Calculated properties

hexagonal lanthana in No. 164, zirconium–fluorine complex (Zr<sub>La</sub>–F<sub>O</sub>), most favourable atomic arrangement for each defect charge; HSE06 hybrid DFT (remark: not checked against measurements); relaxation volume (charge +2, Fermi level at the valence band top) -1.7 Å³; relaxation volume (charge +2, Fermi level at the conduction band bottom) 0.0 Å³; slope of the formation energy with tensile biaxial strain in the (001) plane (charge +2, Fermi level at the valence band top) 90 meV/%; slope of the formation energy with tensile strain under uniaxial stress along [100] (charge +2, Fermi level at the valence band top, minimum over orientations) -22 meV/%; slope of the formation energy with tensile strain under uniaxial stress along [100] (charge +2, Fermi level at the valence band top, maximum over orientations) 40 meV/%
CuAu-I ordered GaInAs<sub>2</sub> in No. 115, vanadium at the gallium position, ordered alloy, ground-state structure in each charge state; r2SCAN meta-GGA (remark: not checked against measurements); relaxation volume (charge 0) 0.9 Å³; slope of the formation energy with tensile biaxial strain in the (001) plane (charge 0) -18 meV/%; slope of the formation energy with tensile strain under uniaxial stress along [100] of the tetragonal cell (charge 0) -9 meV/%
HfZrO4 in Pc, Mg on Hf's site next to W on Hf's site, an ordered alloy, in its lowest form at each charge; HSE06 hybrid DFT (remark: not checked against measurements); relaxation volume (charge 0) -3.1 Å³; slope of the formation energy with tensile biaxial strain in the (001) plane (charge 0) 55 meV/%; slope of the formation energy with tensile strain under uniaxial stress along [100] (charge 0) 0 meV/%
wurtzite GaN in P63mc, Li on Ga's site next to Zn on Ga's site, in its lowest form at each charge; r2SCAN meta-GGA (remark: the pair may not be bound; not checked against measurements); relaxation volume (charge -2, Fermi level at the valence band top) 3.2 Å³; relaxation volume (charge -2, Fermi level at the conduction band bottom) -8.2 Å³; slope of the formation energy with tensile biaxial strain in the (001) plane (charge -2, Fermi level at the valence band top) -13 meV/%; slope of the formation energy with tensile strain under uniaxial stress along [100] (charge -2, Fermi level at the valence band top, minimum over orientations) -18 meV/%; slope of the formation energy with tensile strain under uniaxial stress along [100] (charge -2, Fermi level at the valence band top, maximum over orientations) 2 meV/%
C in Fd-3m, Cr on C's site, in its lowest form at each charge; HSE06 hybrid DFT; relaxation volume (charge 0) 9.8 Å³; slope of the formation energy with tensile biaxial strain in the (001) plane (charge 0) -507 meV/%; slope of the formation energy with tensile strain under uniaxial stress along [110] (charge 0) -251 meV/%
zinc-blende InP in F-43m, N on P's site next to P on In's site, in its lowest form at each charge; DD-r2SCAN (remark: the pair may not be bound); relaxation volume (charge +2, Fermi level at the valence band top) -28.3 Å³; relaxation volume (charge +2, Fermi level at the conduction band bottom) -0.2 Å³; slope of the formation energy with tensile biaxial strain in the (001) plane (charge +2, Fermi level at the valence band top, minimum over orientations) 70 meV/%; slope of the formation energy with tensile biaxial strain in the (001) plane (charge +2, Fermi level at the valence band top, maximum over orientations) 136 meV/%; slope of the formation energy with tensile strain under uniaxial stress along [110] (charge +2, Fermi level at the valence band top, minimum over orientations) 5 meV/%; slope of the formation energy with tensile strain under uniaxial stress along [110] (charge +2, Fermi level at the valence band top, maximum over orientations) 88 meV/%
wurtzite zinc oxide, vacancy–indium complex (v<sub>Zn</sub>–In<sub>Zn</sub>), most favourable atomic arrangement for each defect charge; HSE06 hybrid DFT (remark: not checked against measurements); relaxation volume (charge -1, Fermi level at the valence band top) 5.7 Å³; relaxation volume (charge -1, Fermi level at the conduction band bottom) 3.1 Å³; slope of the formation energy with tensile biaxial strain in the (001) plane (charge -1, Fermi level at the valence band top) -127 meV/%; slope of the formation energy with tensile strain under uniaxial stress along [100] (charge -1, Fermi level at the valence band top) -36 meV/%
zircon-type hafnium silicate, cobalt at the hafnium position (Co<sub>Hf</sub>), most favourable atomic arrangement for each defect charge; DD-r2SCAN (remark: not checked against measurements); relaxation volume (charge -1, Fermi level at the valence band top) -3.6 Å³; relaxation volume (charge -1, Fermi level at the conduction band bottom) -7.5 Å³